Calculated properties

## hexagonal Zr3AsP2 (P6_3/mmc)
r2SCAN results
C_abs/V of a small sphere in water (400–700 nm): 21 μm²/μm³
C_abs/V of a small sphere in water (700–1350 nm): 5.4 μm²/μm³

## Pd3PtAs2 (Cmc21)
r2SCAN results
C_abs/V of a small sphere in water (400–700 nm): 17 μm²/μm³
C_abs/V of a small sphere in water (700–1350 nm): 4.4 μm²/μm³

## tetragonal La2RhIr3Ga4 (P-4m2)
r2SCAN results
C_abs/V of a small sphere in water (400–700 nm): 14 μm²/μm³
C_abs/V of a small sphere in water (700–1350 nm): 4.9 μm²/μm³

## monoclinic La6Ge2PS3 (C2/m)
r2SCAN+rVV10 results
C_abs/V of a small sphere in water (400–700 nm): 14 μm²/μm³
C_abs/V of a small sphere in water (700–1350 nm): 8.4 μm²/μm³

## monoclinic Cu8Zn2Ga (C2/m)
r2SCAN results
C_abs/V of a small sphere in water (400–700 nm): 26 μm²/μm³
C_abs/V of a small sphere in water (700–1350 nm): 0.71 μm²/μm³

## CaAuZnGe2 (I-4m2)
r2SCAN results
C_abs/V of a small sphere in water (400–700 nm): 11 μm²/μm³
C_abs/V of a small sphere in water (700–1350 nm): 8.3 μm²/μm³

## CaNi2Ga5 (Immm)
r2SCAN results
C_abs/V of a small sphere in water (400–700 nm): 16 μm²/μm³
C_abs/V of a small sphere in water (700–1350 nm): 4.2 μm²/μm³

## hexagonal ScPtIn (P-62m)
r2SCAN results
C_abs/V of a small sphere in water (400–700 nm): 15 μm²/μm³
C_abs/V of a small sphere in water (700–1350 nm): 5.5 μm²/μm³

## In4SnTe5 (I4/mmm)
r2SCAN+rVV10 results
C_abs/V of a small sphere in water (400–700 nm): 11 μm²/μm³
C_abs/V of a small sphere in water (700–1350 nm): 10 μm²/μm³

## Sc5MgRu4 (P4/mmm)
r2SCAN results
C_abs/V of a small sphere in water (400–700 nm): 16 μm²/μm³
C_abs/V of a small sphere in water (700–1350 nm): 8.6 μm²/μm³

## cubic Li2Ca (Fd-3m)
r2SCAN results
C_abs/V of a small sphere in water (400–700 nm): 112 μm²/μm³
C_abs/V of a small sphere in water (700–1350 nm): 2.1 μm²/μm³

## La2PdAu3Al4 (P-4m2)
r2SCAN results
C_abs/V of a small sphere in water (400–700 nm): 26 μm²/μm³
C_abs/V of a small sphere in water (700–1350 nm): 5.9 μm²/μm³

## tetragonal V2Ru3Zn (P4/mmm)
r2SCAN results
C_abs/V of a small sphere in water (400–700 nm): 6.6 μm²/μm³
C_abs/V of a small sphere in water (700–1350 nm): 2.2 μm²/μm³

## Mg3Ag2Ga4Al2 (P-3m1)
r2SCAN results
C_abs/V of a small sphere in water (400–700 nm): 8.5 μm²/μm³
C_abs/V of a small sphere in water (700–1350 nm): 3.7 μm²/μm³

## Zr3Ni3Ga8 (C2/m)
r2SCAN results
C_abs/V of a small sphere in water (400–700 nm): 11 μm²/μm³
C_abs/V of a small sphere in water (700–1350 nm): 4.5 μm²/μm³

## NiB4 (Cm)
r2SCAN results
C_abs/V of a small sphere in water (400–700 nm): 12 μm²/μm³
C_abs/V of a small sphere in water (700–1350 nm): 8.0 μm²/μm³

## tetragonal Nb3VW4 (P4/mmm)
r2SCAN results
C_abs/V of a small sphere in water (400–700 nm): 12 μm²/μm³
C_abs/V of a small sphere in water (700–1350 nm): 4.2 μm²/μm³

## monoclinic Pt4GaBi5 (C2/m)
r2SCAN results
C_abs/V of a small sphere in water (400–700 nm): 15 μm²/μm³
C_abs/V of a small sphere in water (700–1350 nm): 4.4 μm²/μm³

## monoclinic Pd2Ag5 (C2/m)
r2SCAN results
C_abs/V of a small sphere in water (400–700 nm): 26 μm²/μm³
C_abs/V of a small sphere in water (700–1350 nm): 5.6 μm²/μm³

## tetragonal Mg4AgAl (I422)
r2SCAN results
C_abs/V of a small sphere in water (400–700 nm): 9.7 μm²/μm³
C_abs/V of a small sphere in water (700–1350 nm): 1.9 μm²/μm³

## TiTe2 (P63mc)
r2SCAN+rVV10 results
C_abs/V of a small sphere in water (400–700 nm): 13 μm²/μm³
C_abs/V of a small sphere in water (700–1350 nm): 7.8 μm²/μm³

## monoclinic BiTeS (C2/m)
r2SCAN+rVV10 results
C_abs/V of a small sphere in water (400–700 nm): 8.0 μm²/μm³
C_abs/V of a small sphere in water (700–1350 nm): 3.1 μm²/μm³

## trigonal Hf2AuZn6 (P-3m1)
r2SCAN results
C_abs/V of a small sphere in water (400–700 nm): 18 μm²/μm³
C_abs/V of a small sphere in water (700–1350 nm): 4.8 μm²/μm³

## cubic TiPdAgAl (F-43m)
r2SCAN results
C_abs/V of a small sphere in water (400–700 nm): 14 μm²/μm³
C_abs/V of a small sphere in water (700–1350 nm): 6.2 μm²/μm³

## tetragonal Ta4Nb4Ru (I4/mmm)
r2SCAN results
C_abs/V of a small sphere in water (400–700 nm): 12 μm²/μm³
C_abs/V of a small sphere in water (700–1350 nm): 4.5 μm²/μm³

## rhombohedral CuAgAu4Zn2 (R-3m)
r2SCAN results
C_abs/V of a small sphere in water (400–700 nm): 28 μm²/μm³
C_abs/V of a small sphere in water (700–1350 nm): 0.59 μm²/μm³

## tetragonal La2IrPdAg (P4/nmm)
r2SCAN results
C_abs/V of a small sphere in water (400–700 nm): 15 μm²/μm³
C_abs/V of a small sphere in water (700–1350 nm): 5.9 μm²/μm³

## Li2Sr3 (P42/mnm)
r2SCAN results
C_abs/V of a small sphere in water (400–700 nm): 107 μm²/μm³
C_abs/V of a small sphere in water (700–1350 nm): 4.2 μm²/μm³

## monoclinic Cu3Ag (P2_1/m)
r2SCAN results
C_abs/V of a small sphere in water (400–700 nm): 30 μm²/μm³
C_abs/V of a small sphere in water (700–1350 nm): 0.88 μm²/μm³

## cubic LiRhPdIn (F-43m)
r2SCAN results
C_abs/V of a small sphere in water (400–700 nm): 20 μm²/μm³
C_abs/V of a small sphere in water (700–1350 nm): 5.5 μm²/μm³

## tetragonal Ti2CrNiRh2Al2 (P-4m2)
r2SCAN results
C_abs/V of a small sphere in water (400–700 nm): 11 μm²/μm³
C_abs/V of a small sphere in water (700–1350 nm): 4.2 μm²/μm³

## tetragonal CaFe2Si2B (P4/mmm)
r2SCAN results
C_abs/V of a small sphere in water (400–700 nm): 13 μm²/μm³
C_abs/V of a small sphere in water (700–1350 nm): 7.0 μm²/μm³